1. amorphous InGaZnO4 of low density (4.75 g/cm³), O atom (bonded to 1 In and 2 Ga at 1.79 to 2.08 Å), defect-free, quenched sample 4: LAK on r2SCAN geometries (remark: such values missed their lab check; a learned potential made the glass) C_Q (e²qQ/h) of ¹⁷O 5.06 MHz